Computed values

monoclinic (P21/c) ZrO2 with Er on 12.5% of the cation sites and compensating vacancies on 3.12% of the O sites, stress-free, one quasi-random Zr28Er4O62 cell | DFT-HSE06 (remark: not checked against measurements) | shortest pseudocubic lattice parameter 5.191 Å | intermediate-length cell edge in the pseudocubic setting 5.219 Å | pseudocubic long-axis length 5.343 Å
HfO$_{2}$ (hafnia) in Pca2$_{1}$, H$_\text{i}$ | DD-RSH-CAM (remark: a lower state may be missing; this method missed its lab check) | (-/+) thermodynamic transition level above the valence band edge 4.77 eV | (-/+) thermodynamic transition level below the conduction band edge 2.34 eV
melt-quenched amorphous InGaZnO$_{4}$ (quench rate 3 K/ps), O atom (bonded to 1 In, 1 Ga and 1 Zn; 3.38 Å from the defect) at an O vacancy holding two H (charge 0; as two H on metals; the missing O was bonded to 2 In and 1 Ga; nearest metals Ga at 1.9 Å, In at 2.0 Å, In at 2.5 Å, Zn at 3.1 Å and Ga at 3.4 Å) | DFT-r2SCAN (remark: not checked against measurements; a learned potential made the glass; with the core hole its sign may differ) | O 1s binding energy shift in the initial-state approximation, relative to the O mean in the pristine film -0.29 eV | initial-state O 1s core-level binding energy shift relative to the same atom in the defect-free structure -0.06 eV
bare Ru(0001) slab, reaction Ru(tmm)(CO)3 → Ru(tmm)(CO)2* + CO* (Ru(tmm)(CO)3 = tricarbonyl(trimethylenemethane)ruthenium) at a full inhibitor layer of bis(dimethylamino)dimethylsilane (bound by SiMe2(NMe2)2 → SiC6H17N2* + ½ H2; 1.9 per nm²), less one molecule per cell,, 1.57 nm² surface unit cell | optB88-vdW//r²SCAN+rVV10 (remark: not checked against measurements; from a constrained structure, not a true saddle) | E$_{TS}$ relative to the separated reactants -2.62 eV | reaction barrier from the adsorbed state -0.13 eV | transition-state energy difference between the inhibited and uninhibited surfaces (inhibited − uninhibited, each at its best site) 0.53 eV